Computed values

According to DFT-HSE06, the S_O–Sn_Si center in alpha-quartz silicon dioxide (space group P3221, No. 154) (net spin 0 μB at charge +2 and 1 μB at charge +1, in a metastable form at charge +1) (remark: it has rearranged away from the named sites; one charge is never the lowest (negative U); one vibration describes it poorly; such barriers missed their lab check, and real ones can be far lower) has an E_b (Marcus), electron capture, q = +2 of 2.26 eV, a classical barrier to hole trapping by the defect in charge state +1, from configuration-coordinate curves of 0.08 eV and a Marcus activation energy for hole capture by the defect in charge state +1 of 0.01 eV.
According to HISS, the Sr_Hf–Li_i center in monoclinic hafnium dioxide (space group P21/c, No. 14) (net spin 1 μB at charge +2 and 0 μB at charge +1) (remark: the carrier changes its orbital on the way; the host also self-traps holes; such barriers missed their lab check, and real ones can be far lower) has a Marcus activation energy for hole capture by the defect in charge state +1 of 0.06 eV.
According to DFT-r2SCAN, Sc on Hf's site next to a vacancy of O in HfZrO4 (space group Pc) (on the O site with 2 Hf + 1 Zr neighbours at a mean 2.11 Å, net spin 1 μB at charge -2 and 0 μB at charge -3, in a metastable form at charge -2) (remark: the pair isn't bound at some charges; from an extrapolated curve; such barriers missed their lab check, and real ones can be far lower) has an E_b (Marcus), electron capture, q = -2 of 0.15 eV.